Calculated properties

## interstitial W in organosilicate glass (SiCOH) with a methyl-to-Si ratio of 1, charge state 0, averaged over cells
DFT (r2SCAN) results
remark: the glass is a bond-switching model; a saddle is unconfirmed; an electronic state is unsure
Bader charge of W (at the transition state of migration): 1.39 e
net spin moment (at the transition state of migration): 0.7 μB
distance from W to its nearest atom (at the transition state of migration): 1.65 Å
strain energy of the glass (at the transition state of migration): 13.44 eV

## an extra W atom in amorphous Ta39Al14N47, relaxed from the largest voids, mean over sites
DFT (r2SCAN) results
remark: a learned potential made the glass
Bader charge of W (at rest): 1.12 e
Bader volume of W (at rest): 14.4 Å³
magnetic moment of W (at rest): 0 μB
distance from W to its nearest atom (at rest): 2.06 Å

## W(110) (clean surface), surface W atom (bonded to H and 10 W, and to C of the adsorbate; level with the adsorbate-free surface's top heavy atom; one of 2 alike) beside the adsorbed product of the step GaMe3 → GaMe2* + Me*, surface coverage 0.88 nm⁻²
r²SCAN on r²SCAN+rVV10 geometries results
remark: the product may have lower forms
Bader charge of W (ground state): 0.12 e
Bader charge of W (with the core hole, counting its charge): -0.46 e

## Pd(111) (clean surface), W atom (in F5W; bonded to 5 F, and to 3 Pd of the surface) of the adsorbed product of the step WF6 → WF5* + F*, surface coverage 0.95 nm⁻²
r²SCAN on r²SCAN+rVV10 geometries results
remark: the product may have lower forms
Bader charge of W (ground state): 2.85 e
Bader charge of W (with the core hole, counting its charge): 2.45 e
adsorbate's gain of Bader electrons with the core hole (which overstates the charge transfer): 1.20

## an extra W atom in amorphous GeSe, charge +1, mean over cells
DFT (r2SCAN) results
remark: a learned potential made the glass
Bader charge of W (at the start of migration): 1.01 e
net spin moment (at the start of migration): 1 μB
distance from W to its nearest atom (at the start of migration): 2.49 Å
strain energy of the glass (at the start of migration): 2.46 eV

## AlN(10-10) with one NH<sub>2</sub> on each surface Al atom and one H on each surface N atom, W atom (in F5W; bonded to 5 F, and to 2 N of the surface) of reacted WF6 (split into F5H2NW (with NH2 from the slab, on N) and F (on Al)), surface coverage 1.08 nm⁻²
r²SCAN on r²SCAN+rVV10 geometries results
remark: other products may be lower; less sure, as electrons probably drifted into a level that the hole pulls down
Bader charge of W (with the core hole, counting its charge): 2.96 e
adsorbate's gain of Bader electrons with the core hole (which overstates the charge transfer): 0.76

## Ni<sub>2</sub>Al<sub>3</sub> (space group P-3m1), W on the Al site (W<sub>Al</sub>), lowest-energy inequivalent site
DFT (r2SCAN) results
Bader charge of W: 0.27 e
magnetic moment of W: 0 μB
relaxation volume: 3.1 Å³
shortest W-Ni distance: 2.41 Å
shortest W-Al distance: 2.78 Å